Calculated properties

* Ga5N2Sb3 in #160: HISS calculated VBM–CBM gap 0.00 eV